Computed values

HSE06+D3(BJ) gives ordered Sb$_{2}$Te$_{0.5}$Se$_{2.5}$ (Cm) (remark: doubtful: it includes the strain energy of another functional's geometry) an energy relative to the composition-weighted average of Sb$_{2}$Te$_{3}$ and Sb$_{2}$Se$_{3}$ in their R-3m forms of -1.521 meV/atom.